Simulation summary

Calculations on an O atom (neighbours Ga at 1.89 Å (which has 4 O), Ga at 1.91 Å (4 O), Zn at 2.08 Å (4 O), Zn at 2.14 Å (4 O); 2.8 Å from the defect) at an O vacancy (charge 0; the missing O was bonded to 2 Ga and 1 Zn; nearest metals Ga at 1.3 Å, Zn at 1.9 Å, Ga at 2.5 Å, Ga at 3.1 Å and Zn at 3.4 Å) in amorphous InGaZnO4 with r2SCAN ΔSCF (remark: not checked against measurements; a learned potential made the glass) yield a XPS chemical shift ΔEb of the O 1s level relative to its mean in the defect-free film of 1.06 eV.